DFT results

HSE06+BSE run on tetragonal KBaSeBr (space group P4/mmm) finished: lowest direct exciton binding energy = 0.617 eV, spectral position of the lowest-energy bright exciton = 2.633 eV, real part of the complex refractive index at 589 nm with excitonic effects = 2.261
DFT-PBEsol run on hexagonal intermetallic Eu2Ag6AlGa3 (space group P-6m2) finished: magnetization M = 1.2 μ_B/atom